Calculated properties

Compound; Space group; System; Method; Result
rhombohedral Sc2Al2C3; R-3m; -; the study of doping limits (r2SCAN, against HSE06's band edges); "p-type doping limit relative to the valence band maximum 0.20 eV; n-type pinning energy below the CBM -1.07 eV"
orthorhombic AgHIF; Cmc21; (150)-oriented surface; r2SCAN+rVV10; surface energy γ 0.18 J/m^2
tetragonal Ca2BiCl; I41/amd; -; r2SCAN meta-GGA; computed electronic band gap 1.26 eV
rhombohedral zinc zirconate; R-3; (0001)-oriented surface; the study of adsorption in HSE06+D4 (starting from r2SCAN's structures); HSE06+D4 adsorption energy of fluorine 2.39 eV